Simulation summary

r²SCAN gives tetragonal Pd8Bi (I4/mmm) a magnetic moment per atom of 0.00 μB per atom.
r²SCAN gives hexagonal Fe3GaAl2 (P63/mmc) a magnetic moment per atom of 0.00 μB per atom.
GGA-PBEsol predicts that monoclinic V5C2 (C2/c) has a magnetic moment per atom of 0.00 μB per atom.
r²SCAN gives tetragonal BaC4O4 (I4/mcm) a magnetic moment per atom of 0.00 μB per atom.
r²SCAN predicts that tetragonal CaPd2Ge2 (I4/mmm) has a magnetic moment per atom of 0.00 μB per atom.
r²SCAN gives Zr6Co2N (C2/m) (remark: the magnetic order is undecided) a magnetic moment per atom of 0.17 μB per atom.
r²SCAN gives monoclinic YRh3P2 (C2/m) a magnetic moment per atom of 0.00 μB per atom.
LDA gives SrCaSi3 (Cmcm) a magnetic moment per atom of 0.00 μB per atom.